Calculated properties

PET-MAD-S 1.6 (machine-learned potential) gives the (11-20) surface of Cd2PI (space group P3m1) (6.5 Å film) a surface energy γ of 0.3 J/m².

PET-OMAD-S (machine-learned potential) predicts that the (11-20) surface of greenockite (cadmium monosulfide) (4.1 Å thick film) has a surface energy γ of 0.3 J/m².

GGA-PBE predicts that the (010) surface of CoFe (space group #65) (10.1 Å thick film) has a surface energy γ of 2.3 J/m².

MACE-MPA-0+D3(BJ) (machine-learned potential) predicts that the (001) surface of tantalum diarsenide (space group #12) (13.5 Å thick film) has a surface energy γ of 2.3 J/m².